Within r2SCAN meta-GGA, tetragonal YSc₄Cu₅ (space group P4/mmm) is found to have a plasma frequency ωp of 4.71 eV, a root-mean-square Fermi velocity of 5.09 ×10⁵ m/s, a ρ0λ product of 11.6 ×10⁻¹⁶ Ω m², a smallest intraband plasma frequency of 3.40 eV, a maximum plasma frequency of 5.25 eV and a resistivity scaling figure of merit ρλ for the best axis of 9.44 ×10⁻¹⁶ Ω m².
Within r2SCAN meta-GGA, monoclinic Ba₃Au₄In₇ (space group C2/m) is found to have a stiffness coefficient c46 of -2.9 GPa.
Within r2SCAN meta-GGA, Ag3Zn7Ga2 (space group P2/m) is found to have an average volume per atom of 16.0 Å^3/atom.
Sc6RhAs2 (space group P-62m) was studied in r2SCAN meta-GGA, where its magnetic moment at the Rh site equals 0.15 μB.
tetragonal Li₂Sc₂IrPdSn₂ (space group P-4m2) was studied in r2SCAN meta-GGA, where its Sc 3d orbital occupancy per atom equals 1.9, its Sc 3d-band center vs. EF (occupied states) equals -1.84 eV, its Ir 5d orbital occupancy per atom equals 8.2, its Ir 5d-band center vs. EF (occupied states) equals -2.49 eV, its Pd 4d orbital occupancy per atom equals 9.3 and its Pd 4d-band center vs. EF (occupied states) equals -3.44 eV.
Rb3NaZn2F8 (space group P-3m1) was studied in r2SCAN meta-GGA, where its absolute value of eQV_zz/h at the zinc nucleus equals 12.4 MHz and its highest-frequency Zn NQR line equals 3.73 MHz.
LaYSeS (space group R3m) was studied in r2SCAN meta-GGA, where its S 3p orbital occupancy per atom equals 4.5 and its S 3p-band center vs. EF (occupied states) equals -5.23 eV.
Within r2SCAN meta-GGA, HfZrAs2 (space group P-3m1) is found to have a bulk modulus B0 of 130 GPa.